DFT results

| crystal | system | functional | remark | O K-edge absorption onset shift relative to the same atom without the defect [eV] | O K-edge XAS spectral centroid relative to that of the same atom in the absence of the defect [eV] |
|---|---|---|---|---|---|
| amorphous InGaZnO4 of low density (5.24 g/cm³) | O atom (neighbours Zn at 1.87 Å (which has 3 O), Zn at 1.98 Å (4 O), Zn at 2.08 Å (4 O), In at 2.20 Å (3 O); 2.55 Å from the defect) at an O vacancy (charge 0; the missing O was bonded to 3 In and 1 Zn; nearest metals In at 1.5 Å, In at 2.0 Å, Zn at 2.8 Å, In at 2.8 Å and In at 3.3 Å) | LAK with a full core hole on r2SCAN geometries | such values missed their lab check; a learned potential made the glass | 0.19 | -0.03 |